Calculated properties

amorphous ternary oxide containing indium and zinc in a mole ratio of 1 to 1, In atom (bonded to 5 O; 2.93 Å from the defect) at interstitial H (charge -1; as a hydroxyl; nearest metals Zn at 2.5 Å, Zn at 2.6 Å, Zn at 2.7 Å, In at 2.9 Å and Zn at 3.2 Å)
functional: HSE06 on r²SCAN geometries
remark: such values missed their lab check, which had only other elements; a learned potential made the glass; it may ionize in a larger cell; metals trap two of the electrons, and in HSE06 such forms are almost never as stable as charge +1
¹¹⁵In quadrupolar coupling constant C_Q: 317 MHz

the gas-phase dissociative ionization e⁻ + SnH(NMe2)2 → SnH(NMe2) + NMe2⁺ (rearranged) + 2 e⁻
functional: PBE0-D3(BJ)//ωB97X-D3(BJ)
remark: not checked against measurements
0 K thermochemical limit for the reaction: 6.87 eV

α-cristobalite SiO₂(101) with a single-silanol density of 4.9 nm⁻², reaction O-AlMe2* + H2 → O-AlHMe* + CH4 (co-reactant's ligand exchange; following O-H* + AlMe3 → O-AlMe2* + CH4; the grafted Al is bonded to one O and one OH of the surface), in-plane supercell area of 1.63 nm²
functional: rev-vdW-DF2//r²SCAN+rVV10
remark: not checked against measurements; includes a rearrangement after desorption
gaseous product desorption energy: -0.47 eV

amorphous ternary oxide containing indium and gallium in a mole ratio of 1 to 2, O atom (neighbours Ga at 1.86 Å (which has 4 O), Ga at 1.90 Å (5 O), In at 2.07 Å (5 O); 3.8 Å from the defect) at an O vacancy (charge 0; the missing O was bonded to 1 In and 2 Ga; nearest metals Ga at 1.7 Å, In at 1.8 Å, Ga at 2.4 Å, Ga at 3.4 Å and Ga at 3.4 Å), smeared by 1 eV, energy axis anchored to the peak position measured for ZnO
functional: LAK with a full core hole on r²SCAN geometries
remark: not checked against measurements; a learned potential made the glass; it may ionize in a larger cell
O K-edge XAS cross section at the maximum of the sole peak: 1.07 Mb

Si₂Cl₆ adsorbed on the hydroxylated (1̄11) surface of monoclinic HfO₂ carrying 2.3 terminal OH, 2.3 bridging OH and 2.3 H₂O per nm², non-dissociative adsorption, θ = 0.76 nm⁻²
functional: HSE06-D3//r²SCAN+rVV10
remark: not checked against measurements; at best metastable, as a reacted form is lower in r2SCAN+rVV10; a bond of the surface opens
adsorption energy, defined as E(adsorbate/surface) − E(surface) − E(free adsorbate): -1.99 eV

aqueous cleavage of the Si-O bond of Si(OSi(OH)3)2(OH)-OSi(OH)3 (a cluster model of SiO2) by water (helped by H3PO4), associative attack at 1 molar etchant, with 3 more water molecules included explicitly
functional: PBE0-D3(BJ)/SMD//B3LYP-D4
remark: this method missed its lab check
ΔGRC relative to isolated reactants (T = 25 °C): -2.3 kJ mol⁻¹
ΔG_TS1 relative to the sum of the isolated reactants (Si–O bond making, T = 25 °C): 62.2 kJ mol⁻¹
G(first intermediate, adduct) − G(separated reactants) at 25 °C: 59.6 kJ mol⁻¹
ΔG(separated reactants → adduct Int2) at 25 °C: 65.7 kJ mol⁻¹
free energy of the third transition state (Si-O bond breaking) with respect to the isolated reactants at 25 °C: 76.4 kJ mol⁻¹
Gibbs free energy change from the separated reactants to the product complex at 25 °C: 19.0 kJ mol⁻¹

amorphous InGaZnO_x (In/Ga/Zn molar ratio 2/3/1), O atom (neighbours Ga at 1.83 Å (which has 4 O), Ga at 1.84 Å (4 O), Zn at 2.06 Å (4 O)), melt-quench model no. 1, without defects, 1 eV smearing, energy calibration from the experimental ZnO peak position
functional: r²SCAN with a full core hole
remark: such values missed their lab check; a learned potential made the glass
oxygen K-edge photoabsorption onset (defined by σ reaching 0.25 Mb): 532.66 eV
spectral centroid Ec of the oxygen K-edge absorption in the range 528 to 548 eV: 538.50 eV
oxygen K-edge absorption peak energy (1st of 2 peaks): 535.7 eV
absorption peak position E_peak at the O K edge (peak 2 of 2): 537.7 eV

amorphous ternary oxide containing indium and zinc in a mole ratio of 1 to 3, Zn atom (bonded to 4 O; 3.38 Å from the defect) at interstitial H (charge -1; as H on metal; nearest metals Zn at 1.6 Å, In at 1.9 Å, Zn at 2.4 Å, Zn at 3.1 Å and Zn at 3.4 Å)
functional: r²SCAN
remark: such values missed their lab check; a learned potential made the glass; usually not the lowest form at this charge; the sign means little, as η is near 1
⁶⁷Zn quadrupole coupling C_Q (eQV_zz/h): 17.1 MHz
EFG asymmetry parameter η: 0.96

the reaction Ti(CH3)2Cp2(g) + 6 Al(CH3)2Cl(g) + 13/2 H2(g) → Al3Ti(s) + 3 Al(CH3)Cl2(g) + 2 CpH(g) + 11 CH4(g)
functional: ωB97M(2) with measured sublimation enthalpies and rev-vdW-DF2's formation energy of the solid
remark: the same calculation in ωB97M-V missed its lab check
ΔH_298K for the reaction: -5.62 eV

hydroxylated α-Al₂O₃(0001) surface with 15.3 bridging OH groups per nm², band of the symmetric C-H stretch of CH3 bonded to Si (3 modes per cell) at the reacting site before the step O-SiMe3* + Al2Me6 → O-Al2Me5* + SiMe4 (earlier: SiMe3(NMe2) binds at O-H and loses NMe2 as HNMe2), in-plane cell area of 1.4 nm²
functional: rev-vdW-DF2
remark: not checked against measurements
infrared band strength per cell for out-of-plane polarisation: 2.0 km/mol

H-containing B_Si complex near the interface of HfO₂/SiO₂ on Si₀.₇₅Ge₀.₂₅(001) coherently strained to Si, 0.0 Å from interface 1 into the Si₀.₇₅Ge₀.₂₅, whose upper (001) face abuts SiO₂
functional: r²SCAN
remark: one site in one model; one charge is only metastable; the same calculation in HSE06 missed its lab check
trap energy ET − EV for the 0/-2 transition, with respect to the Si₀.₇₅Ge₀.₂₅ valence band: 1.36 eV

a-Si₃N₄ with NH₂ and NH surface densities of 4.3 and 4.3 nm⁻², band of the antisymmetric N-H stretch of weakly hydrogen-bonded NH2 bonded to Si (one mode per cell) at the reacting site after the step N-H* + HfCl4 → N-HfCl3* + HCl, in-plane cell area of 1.2 nm²
functional: r²SCAN+rVV10
remark: such values missed their lab check in r2SCAN+rVV10; one small patch, and a learned potential made the glass; the product may have lower forms
harmonic frequency: 3576 cm^-1
harmonic band position after H → D exchange: 2636 cm^-1

hydrogen interstitial close to the amorphous HfO₂/amorphous SiO₂ interface, 0.1 Å from interface 1 in a-HfO₂, bonded to 1 O for q = +1 and to 1 Si for q = -1
functional: TASK
remark: one site in one model; includes a wider rearrangement of the stack; not converged with the cell's size; the same calculation in HSE06 missed its lab check
thermodynamic charge-state transition energy (+1/-1) measured from the valence band top of amorphous HfO₂: 2.91 eV

orthorhombic ZrSi₂ [No. 63], additional atom of phosphorus, kick-out configuration on an Si site
functional: RPBE
remark: not checked against measurements; a host atom left its site as it relaxed
formation energy relative to the most stable P site in the extreme Zr-rich limit, where a native defect has zero formation energy: 3.69 eV
formation energy relative to the most stable P site in the extreme Si-rich limit, where a native defect has zero formation energy: 2.23 eV
formation energy above that of the most favorable P site, for chemical potentials at the middle of their allowed range: 2.96 eV

cubic BAs [No. 216], Au_B at the B core of the 90° Shockley partial dislocation, Burgers vector 1/6⟨112⟩, line along ⟨110⟩, glide plane (111), core structure: glide set, with the double-period reconstruction, one defect per 13.5 Å of line
functional: dielectric-dependent r²SCAN hybrid on r²SCAN geometries
remark: the same calculation in r2SCAN missed its lab check in Si
defect–dislocation interaction energy at EF = Eg/2 above the VBM, attraction counted as positive, charge 0 at the core and -1 in bulk: 2.05 eV

R3m InGaZnO₄ with 11.1% of the Zn atoms replaced by Mn (1.4×10²¹ cm⁻³), periodically doped crystal, Ga and Zn segregated by layer, neutral dopants, cell held at the pristine r2SCAN size and shape, no spin-orbit interaction
functional: r²SCAN
remark: not checked against measurements
shift ΔE of the lowest CBM-derived majority-spin level upon doping: -0.107 eV
spectral weight of the lowest-energy component of the split conduction band edge Ec for majority-spin electrons: 16 %
ΔE on doping (2nd-lowest sublevel of the split CB edge, majority spin): 0.033 eV
spectral weight of the second-lowest CBM-derived level (majority spin): 84 %